DFT results

With r2SCAN, we obtain for CaLaNiPd (Amm2) a L* of 78, an a* of -2, a colour coordinate b* of 2 and a C* (CIELAB color) of 2.

Calculations on SrCu3 (Pmmn, #59) with r2SCAN yield a L* of 83, an a* of 1, a colour coordinate b* of 11 and a C* (CIELAB color) of 11.

With r2SCAN, we obtain for Cu2Zn3Al (Fddd, #70) a L* of 90, an a* of -1, a colour coordinate b* of 1 and a C* (CIELAB color) of 1.

Calculations on Mg4Ag2Zn2Ga (P-1) with r2SCAN yield a L* of 91, an a* of 0.00, a colour coordinate b* of 0.00 and a C* (CIELAB color) of 0.00.

With r2SCAN, we obtain for Ba2Cu3Si5 (Ibam) a L* of 76, an a* of -1, a colour coordinate b* of 1 and a C* (CIELAB color) of 1.

Calculations on Laves phase KBi2 with r2SCAN+rVV10 yield a L* of 95, an a* of 0.00, a colour coordinate b* of 6 and a C* (CIELAB color) of 6.

Calculations on La2MgAg3Al4 (P-4m2, #115) with r2SCAN yield a L* of 78, an a* of 3, a colour coordinate b* of 0.00 and a C* (CIELAB color) of 3.

Calculations on Ba3In2Si2 (Immm, #71) with r2SCAN yield a L* of 71, an a* of 1, a colour coordinate b* of -4 and a C* (CIELAB color) of 4.

Calculations on CuAgSb (I4/mmm, #139) with r2SCAN yield a L* of 78, an a* of 1, a colour coordinate b* of 0.00 and a C* (CIELAB color) of 1.

With r2SCAN, we obtain for ScMg2Ag2 (Cmmm, #65) a L* of 81, an a* of 0.00, a colour coordinate b* of -2 and a C* (CIELAB color) of 2.

Calculations on MgIn5Sn4 (P4/mmm) with r2SCAN yield a L* of 94, an a* of 1, a colour coordinate b* of -1 and a C* (CIELAB color) of 2.

Calculations on SrPd2Bi2 (P4/nmm, #129) with r2SCAN+rVV10 yield a L* of 72, an a* of 17, a colour coordinate b* of 12 and a C* (CIELAB color) of 21.

Calculations on YNb6Sn6 (Immm) with r2SCAN yield a L* of 75, an a* of 1, a colour coordinate b* of 4 and a C* (CIELAB color) of 4.

Calculations on InSn2S3 (Immm, #71) with r2SCAN yield a L* of 75, an a* of -3, a colour coordinate b* of 0.00 and a C* (CIELAB color) of 3.

Calculations on Li4AuTl3 (P4/mmm) with r2SCAN yield a L* of 92, an a* of 0.00, a colour coordinate b* of -3 and a C* (CIELAB color) of 3.

Calculations on NbNiAl (I4mm, #107) with r2SCAN yield a L* of 76, an a* of 0.00, a colour coordinate b* of -2 and a C* (CIELAB color) of 2.